DFT results

Calculations on ZnNiW₂O₈ (space group P2/c) with r2SCAN+U (remark: the magnetic order is undecided) yield a net magnetization of 0.17 μB/atom.

Calculations on Tb2Ti2O7 (space group Fd-3m) with HSEsol (remark: 4f moments left out) yield a net magnetization of 0.00 μB/atom.

Calculations on Bi₅Ga₂O₁₂ (space group C2/m) with r2SCAN+rVV10 (remark: the magnetic order is undecided) yield a net magnetization of 0.05 μB/atom.

With HSEsol, we obtain for YAl31Sb16P16 (space group C2) a net magnetization of 0.00 μB/atom.

Calculations on V2Ga5 (space group P4/mbm) with DFT-r2SCAN yield a net magnetization of 0.00 μB/atom.

With DFT-r2SCAN, we obtain for LiSc2Au3 (space group P-3m1) a net magnetization of 0.00 μB/atom.

Calculations on arsenopyrite-type RuAsS with DFT-r2SCAN yield a net magnetization of 0.00 μB/atom.

Calculations on Mn₃Ge₅Br₁₆ (space group C2/m) with DFT-HSE06 (remark: the magnetic order is undecided) yield a net magnetization of 0.21 μB/atom.